First-principles data

Compound  Symmetry  Case  Method  Result
GeSi2P4  P2_1/m  (100) biaxial strain, ε = +1.2%  DFT-PBEsol  calculated band gap 0.0 eV
Ag2HfMoO6  R-3  -  DFT-PBEsol  hole mass (harmonic mean over directions) 1.664 m_e
ordered W0.375Mo0.625N  Cm  (001) biaxial strain, ε = -1%  PET-MAD-S 1.6 (machine-learned potential)  energy relative to the unstrained cell 2.825 meV/atom; mean in-plane stress, positive in tension -4.566 GPa
Ca2ZrTiO6  Amm2  -  DFT-PBE  lowest optical phonon at the zone centre (negative if imaginary) -74.57 cm⁻¹; mean electronic relative permittivity 4.340; long-wavelength refractive index (mean over directions) 2.083